- CCHO* + O* -> CCO* + OH* on Ru (101̄1): harmonic transition-state theory on rev-vdW-DF2 (remark: this method missed its lab check on barriers) log10 of the forward reaction rate per site in s⁻¹ at unit coverages and 200 °C -2.0, log10 of the forward reaction rate per site in s⁻¹ at unit coverages and 300 °C 0.9, log10 of the forward reaction rate per site in s⁻¹ at unit coverages and 400 °C 2.9, common logarithm of the rate constant of the back reaction in s⁻¹ per site, at 300 °C and unit coverages 1.8
- BH₃* + F* -> BH₂* + HF* on Mo (111): harmonic transition-state theory on r²SCAN+rVV10//rev-vdW-DF2 (remark: the same calculation in rev-vdW-DF2 missed its lab check on barriers) log10 of the forward reaction rate per site in s⁻¹ at unit coverages and 200 °C -1.2, log10 of the forward reaction rate per site in s⁻¹ at unit coverages and 300 °C 1.4, log10 of the forward reaction rate per site in s⁻¹ at unit coverages and 400 °C 3.1, common logarithm of the rate constant of the back reaction in s⁻¹ per site, at 300 °C and unit coverages 11.8